DFT results

At the DD-PBE0 on HSE06 geometries level, an oxygen divacancy (V_O–V_O) in ferroelectric orthorhombic hafnium dioxide (charge -1, spin 1/2, on the O site with 4 Hf at a mean 2.18 Å and the O site with 4 Hf at a mean 2.18 Å, about C1 symmetry, nucleus: Hf with 6 O at 2.06 to 2.22 Å, 3.4 Å from the atom with the most spin) (remark: this charge is never the stable one; the electron may be partly the host's own) shows a Voronoi spin population of the atom of 0.044 electrons.